Simulation summary

rhombohedral Nb2PdS4 (space group R-3m, #166)
functional: r²SCAN+rVV10
incompressibility: 63 GPa

hexagonal RbCaAu2As2 (space group P-6m2, #187)
functional: DFT-r2SCAN
incompressibility: 49 GPa

monoclinic Co32Si15B (space group Cm, #8)
functional: DFT-r2SCAN
incompressibility: 229 GPa

CsRb3Ba4Zr4Nb4O24 (space group P-43m)
functional: DFT-r2SCAN
incompressibility: 149 GPa